DFT results

Compound	Space group	Method	Remark	Calculated energy band gap [eV]	expt.
Mn5W4Ti	Cmmm	r2SCAN	-	0.0	-
Al2O3	Cc	HSE06	-	5.8	Al2O3 (α, R-3c): band gap 8.8 eV (300 K)
ZrSe2S	Pnma	G0W0 with spin-orbit coupling	-	1.6	-
SnNiY2Se6	Pmc2_1	r2SCAN+rVV10	-	0.3	-
Cs2Se2O7	P1	r2SCAN	-	4.2	-
NbSnSrN3	P2_1/c	r2SCAN+rVV10	-	0.6	-
CdMg2Te3	Cc	GW (G0W0 from HSE06)	-	3.4	-
InAlB2O6	R32	evGW0	-	6.9	-
2H-SiC	-	HSE06	-	3.1	band gap 3.2 eV (2H)
MgBO2F	Pca2_1	HSE06	-	7.9	-
CaB2H8	C2	r2SCAN	-	4.2	-
NaLiS	P4/nmm	HSE06	-	4.3	-
IrNdPbNaO6	P2_1	HSE06	4f levels left out	1.3	-
Ga3CuO5	P-3m1	r2SCAN	-	1.4	-
Ag2(NO3)F	P-6m2	HSE06	-	0.4	-
ordered CoI0.5Br1.5	P222_1	r2SCAN+U	-	2.6	-